a single Cl-for-O substitution in an amorphous oxide with cation composition In:Ga:Zn = 1:4:1 (charge -1, as a chloride ion, with two electrons trapped near it, with Cl bonded to Zn at 2.34 Å, Zn at 2.45 Å, In at 2.59 Å) was studied in r²SCAN (remark: a learned potential made the glass; in a larger cell the conduction band may take its electrons), where its highest harmonic wavenumber of the defect's atoms, with the host held equals 269 cm-1 and its Bader charge of that Cl equals -0.68 e.